Simulation summary

## C9H12Cl2NO4P (P-1)
HSE results
theoretical Eg: 3.44 eV

## orthorhombic CaCuF4 (Pnc2)
r²SCAN results
theoretical Eg: 0.85 eV